We ran LAK on r2SCAN geometries on a Ga atom (neighbours O at 1.85, 1.86, 1.89 and 1.92 Å; nearest metal Ga at 2.80 Å; 3.62 Å from the defect) at interstitial H (charge +1; as a hydroxyl; nearest metals Ga at 2.3 Å, Ga at 2.3 Å, Ga at 2.5 Å, Ga at 2.5 Å and Ga at 3.1 Å) in amorphous Ga2O3 (remark: such values missed their lab check; a learned potential made the glass) and found that its ⁷¹Ga QCC (C_Q) is -22.2 MHz and its quadrupolar asymmetry is 0.15.
When a Ga atom (bonded to 4 O; 3.60 Å from the defect) at an O vacancy with one H 2.3 Å away (charge -1; as H on metal; the missing O was bonded to 1 Ga and 3 Zn; the metals nearest to the vacant site are Ga at 1.5 Å, Zn at 1.7 Å, Zn at 1.7 Å, Zn at 2.6 Å and In at 3.4 Å) in amorphous indium gallium zinc oxide with an atomic ratio of In:Ga:Zn = 1:3:6 is calculated with HSE06 on r2SCAN geometries (remark: such values missed their lab check; a learned potential made the glass; metals trap two of the electrons, and in HSE06 such forms are almost never as stable as charge +1), the ⁷¹Ga QCC (C_Q) is -12.3 MHz.
When a Ga atom (bonded to 4 O; to 5 O without the defect; 2.21 Å from the defect) at an O vacancy (charge 0; the missing O was bonded to 3 Ga; nearest metals Ga at 1.5 Å, Ga at 1.6 Å, Ga at 2.2 Å, Ga at 3.1 Å and Zn at 3.5 Å) in a-GaZnO (Ga:Zn = 5:1) is calculated with r2SCAN (remark: such values missed their lab check; a learned potential made the glass), the ⁷¹Ga QCC (C_Q) is -24.8 MHz and the quadrupolar asymmetry is 0.52.
We ran r2SCAN on a Ga atom (bonded to 4 O at 1.84 to 1.88 Å) in a-GaZnO (Ga:Zn = 1:1) (defect-free quenched configuration #4) (remark: such values missed their lab check; a learned potential made the glass) and found that its ⁷¹Ga QCC (C_Q) is 14.8 MHz and its quadrupolar asymmetry is 0.32.
When a Ga atom (bonded to 5 O; to 4 O without the defect; 3.12 Å from the defect) at an O vacancy (charge +2; the missing O was bonded to 3 Ga; nearest metals Ga at 1.6 Å, Ga at 2.4 Å, Ga at 3.1 Å, In at 3.3 Å and Ga at 3.6 Å) in amorphous In-Ga oxide (In:Ga = 1:5) is calculated with r2SCAN (remark: such values missed their lab check; a learned potential made the glass; includes a lasting rearrangement of the glass), the ⁷¹Ga QCC (C_Q) is -25.0 MHz and the quadrupolar asymmetry is 0.53.
We ran HSE06 on r2SCAN geometries on a Ga atom (bonded to 5 O; 2.93 Å from the defect) at interstitial H (charge -1; as H on metal; nearest metals In at 1.8 Å, Ga at 2.4 Å, Ga at 2.9 Å, In at 2.9 Å and Zn at 3.0 Å) in amorphous indium gallium zinc oxide with an atomic ratio of In:Ga:Zn = 3:2:1 (remark: such values missed their lab check; a learned potential made the glass; usually not the lowest form at this charge) and found that its ⁷¹Ga QCC (C_Q) is 13.0 MHz.
We ran LAK on r2SCAN geometries on a Ga atom (bonded to 4 O; 3.74 Å from the defect) at an O vacancy holding one H (charge +1; as H on metal; the missing O was bonded to 2 Ga and 1 Zn; nearest metals Ga at 1.6 Å, Zn at 1.9 Å, Ga at 2.1 Å, Zn at 3.4 Å and Zn at 3.7 Å) in a-GaZnO (Ga:Zn = 2:1) (remark: such values missed their lab check; a learned potential made the glass) and found that its ⁷¹Ga QCC (C_Q) is 13.0 MHz.
We ran HSE06 on r2SCAN geometries on a Ga atom (bonded to 4 O at 1.80 to 1.87 Å) in a-InGaO (In:Ga = 1:1) (defect-free quenched configuration #7) (remark: such values missed their lab check; a learned potential made the glass) and found that its ⁷¹Ga QCC (C_Q) is -20.0 MHz.
When a Ga atom (bonded to 4 O at 1.87 to 1.90 Å) in amorphous indium gallium zinc oxide with an atomic ratio of In:Ga:Zn = 2:1:1 (defect-free quenched configuration #8) is calculated with HSE06 on r2SCAN geometries (remark: such values missed their lab check; a learned potential made the glass), the ⁷¹Ga QCC (C_Q) is -13.7 MHz.
We ran HSE06 on r2SCAN geometries on a Ga atom (bonded to 4 O; 3.17 Å from the defect) at interstitial H (charge +1; as a hydroxyl; nearest metals Zn at 2.4 Å, Ga at 2.5 Å, Ga at 2.5 Å, In at 2.7 Å and In at 2.8 Å) in amorphous indium gallium zinc oxide with an atomic ratio of In:Ga:Zn = 1:4:1 (remark: such values missed their lab check; a learned potential made the glass) and found that its ⁷¹Ga QCC (C_Q) is 11.1 MHz.
When a Ga atom (bonded to 4 O; to 5 O without the defect; 3.92 Å from the defect) at an O vacancy (charge 0; the missing O was bonded to 2 In and 1 Ga; nearest metals Ga at 1.4 Å, In at 2.1 Å, In at 2.5 Å, Ga at 2.9 Å and Ga at 3.3 Å) in a-InGaO (In:Ga = 1:2) is calculated with HSE06 on r2SCAN geometries (remark: such values missed their lab check; a learned potential made the glass; the sign means little, as η is near 1), the ⁷¹Ga QCC (C_Q) is -23.8 MHz.
We ran LAK on r2SCAN geometries on a Ga atom (neighbours O at 1.74, 1.76 and 1.79 Å; nearest metal Zn at 3.02 Å; 2.45 Å from the defect) at an O vacancy (charge +2; the missing O was bonded to 1 Ga and 2 Zn; nearest metals Zn at 2.4 Å, Ga at 2.4 Å, Zn at 3.0 Å, Zn at 3.2 Å and Zn at 3.5 Å) in a-GaZnO (Ga:Zn = 1:2) (remark: such values missed their lab check; a learned potential made the glass) and found that its ⁷¹Ga QCC (C_Q) is 66.9 MHz and its quadrupolar asymmetry is 0.23.
We ran HSE06 on r2SCAN geometries on a Ga atom (bonded to 5 O; 3.47 Å from the defect) at interstitial H (charge -1; as a hydroxyl; nearest metals Zn at 2.3 Å, In at 2.4 Å, In at 2.5 Å, In at 3.0 Å and In at 3.2 Å) in amorphous In-Ga-Zn oxide (In:Ga:Zn = 3:1:1) (remark: such values missed their lab check; a learned potential made the glass; it may ionize in a larger cell; metals trap two of the electrons, and in HSE06 such forms are almost never as stable as charge +1) and found that its ⁷¹Ga QCC (C_Q) is 21.6 MHz.
We ran HSE06 on r2SCAN geometries on a Ga atom (bonded to 4 O; 3.93 Å from the defect) at an O vacancy (charge +2; the missing O was bonded to 4 In; nearest metals In at 2.2 Å, In at 2.4 Å, In at 2.5 Å, In at 2.7 Å and In at 3.6 Å) in amorphous indium gallium zinc oxide with an atomic ratio of In:Ga:Zn = 4:1:1 (remark: such values missed their lab check; a learned potential made the glass; the sign means little, as η is near 1) and found that its ⁷¹Ga QCC (C_Q) is -8.6 MHz.
When a Ga atom (bonded to 4 O; 3.63 Å from the defect) at an O vacancy (charge 0; the missing O was bonded to 1 In and 2 Zn; nearest metals Zn at 1.8 Å, In at 1.8 Å, Zn at 1.8 Å, In at 3.4 Å and In at 3.4 Å) in amorphous indium gallium zinc oxide with an atomic ratio of In:Ga:Zn = 1:3:2 is calculated with LAK on r2SCAN geometries (remark: such values missed their lab check; a learned potential made the glass), the ⁷¹Ga QCC (C_Q) is 19.6 MHz.
We ran LAK on r2SCAN geometries on a Ga atom (bonded to 5 O; 3.38 Å from the defect) at interstitial H (charge -1; as H on metal; nearest metals Zn at 1.7 Å, Ga at 1.9 Å, Zn at 2.4 Å, Ga at 2.5 Å and In at 3.4 Å) in amorphous indium gallium zinc oxide with an atomic ratio of In:Ga:Zn = 1:2:1 (remark: such values missed their lab check; a learned potential made the glass; usually not the lowest form at this charge) and found that its ⁷¹Ga QCC (C_Q) is 17.3 MHz.